Calculated properties

CrOBr in Pmmn, no. 59 by r2SCAN+U+rVV10 -> exfoliation energy 16.5 meV/Å², exfoliation energy 35 meV/atom, layer ionisation energy 6.33 eV, layer electron affinity 4.66 eV
Pu2ScCl6 in C2/m, no. 12 by r2SCAN+rVV10 -> exfoliation energy 12.2 meV/Å², exfoliation energy 50 meV/atom, exfoliation energy from a better stacking 13.5 meV/Å², layer states at Fermi level 0.53 per eV per atom
AgBaSeBr in R-3m, no. 166 by r2SCAN+rVV10 -> exfoliation energy 12.2 meV/Å², exfoliation energy 28 meV/atom, layer ionisation energy 6.21 eV, layer electron affinity 4.22 eV, layer thickness between outermost nuclei 10.79 Å
Bi2Mg in P4/nmm, no. 129 by r2SCAN+rVV10 -> exfoliation energy 177.5 meV/Å², exfoliation energy 622 meV/atom, layer states at Fermi level 0.47 per eV per atom, layer work function 5.08 eV, layer thickness between outermost nuclei 10.12 Å
ScSe5 in Cmcm by r2SCAN+rVV10 -> exfoliation energy 17.3 meV/Å², exfoliation energy 62 meV/atom, layer states at Fermi level 0.26 per eV per atom, layer work function 5.76 eV, layer thickness between outermost nuclei 5.71 Å
Hf3MnSe8 in R-3m, no. 166 by r2SCAN+rVV10 -> exfoliation energy 17.6 meV/Å², exfoliation energy 69 meV/atom, exfoliation energy from a better stacking 19.3 meV/Å², layer states at Fermi level 0.16 per eV per atom, layer band overlap 0.16 eV
CaTlTeI in R3m, no. 160 by r2SCAN+rVV10 -> exfoliation energy 20.6 meV/Å², exfoliation energy 91 meV/atom, exfoliation energy from a better stacking 21.5 meV/Å², layer step in vacuum level 1.60 eV
CrTi2S6 in C2/m by r2SCAN+rVV10 -> exfoliation energy 19.1 meV/Å², exfoliation energy 62 meV/atom, exfoliation energy from a better stacking 21.8 meV/Å², layer states at Fermi level 0.18 per eV per atom, layer work function 6.56 eV
MnSnF4 in C2 by r2SCAN+U+rVV10 -> exfoliation energy 27.5 meV/Å², exfoliation energy 66 meV/atom, exfoliation energy without relaxing the layer 39.2 meV/Å²
SnTaS4 in C2/m by r2SCAN+rVV10 -> exfoliation energy 18.5 meV/Å², exfoliation energy 71 meV/atom, layer states at Fermi level 0.47 per eV per atom, layer work function 5.56 eV, layer thickness between outermost nuclei 2.85 Å
ScH2Br in R-3m, no. 166 by r2SCAN+rVV10 -> exfoliation energy 16.8 meV/Å², exfoliation energy 22 meV/atom, exfoliation energy from a better stacking 17.1 meV/Å², layer ionisation energy 4.35 eV
MnTe2 in P-3m1, no. 164 by r2SCAN+rVV10 -> exfoliation energy 24.6 meV/Å², exfoliation energy 109 meV/atom, layer states at Fermi level 0.39 per eV per atom, layer work function 4.86 eV, layer net moment 3.08 μB per formula unit
In2Se5 in C2/m, no. 12 by r2SCAN+rVV10 -> exfoliation energy 18.4 meV/Å², exfoliation energy 80 meV/atom, exfoliation energy from a better stacking 18.8 meV/Å², layer ionisation energy 5.71 eV
AlSe2 in C2/m, no. 12 by r2SCAN+rVV10 -> exfoliation energy 16.2 meV/Å², exfoliation energy 69 meV/atom, layer ionisation energy 5.55 eV, layer electron affinity 4.16 eV
RuOF2 in Immm by r2SCAN+rVV10 -> exfoliation energy 22.6 meV/Å², exfoliation energy 64 meV/atom, layer ionisation energy 6.98 eV, layer electron affinity 6.12 eV
InTaOBr2Cl2 in C2 by r2SCAN+rVV10 -> exfoliation energy 15.0 meV/Å², exfoliation energy 63 meV/atom, layer ionisation energy 6.45 eV
K2Ti(OH)6 in R-3 by r2SCAN+rVV10 -> exfoliation energy 16.2 meV/Å², exfoliation energy 38 meV/atom, exfoliation energy without relaxing the layer 28.2 meV/Å², exfoliation energy from a better stacking 26.7 meV/Å², layer ionisation energy 5.81 eV
VRhTe4 in Cm, no. 8 by r2SCAN+rVV10 -> exfoliation energy 25.4 meV/Å², exfoliation energy 102 meV/atom, exfoliation energy without relaxing the layer 30.8 meV/Å², layer states at Fermi level 0.48 per eV per atom, layer step in vacuum level 0.02 eV
KGeF3 in P2_1/m, no. 11 by r2SCAN+rVV10 -> exfoliation energy 18.1 meV/Å², exfoliation energy 46 meV/atom, layer ionisation energy 6.55 eV, layer electron affinity 1.41 eV
Y2GeCl8 in C2/m, no. 12 by r2SCAN+rVV10 -> exfoliation energy 12.0 meV/Å², exfoliation energy 50 meV/atom, layer ionisation energy 6.94 eV, layer electron affinity 3.63 eV
Hf(SO4)2·4H2O in Fddd, no. 70 by r2SCAN+rVV10 -> exfoliation energy 53.0 meV/Å², exfoliation energy 72 meV/atom, exfoliation energy without relaxing the layer 68.2 meV/Å², layer ionisation energy 7.24 eV
SbAtBr2 in C2/m, no. 12 by r2SCAN+rVV10 -> exfoliation energy 12.3 meV/Å², exfoliation energy 69 meV/atom, layer ionisation energy 6.32 eV
PbC12N4H10Br2 in P-1 by r2SCAN+rVV10 -> exfoliation energy 12.8 meV/Å², exfoliation energy 29 meV/atom, layer ionisation energy 5.20 eV
AgTeF5 in Pnma, no. 62 by r2SCAN+rVV10 -> exfoliation energy 25.7 meV/Å², exfoliation energy 45 meV/atom, layer ionisation energy 6.99 eV, layer electron affinity 3.11 eV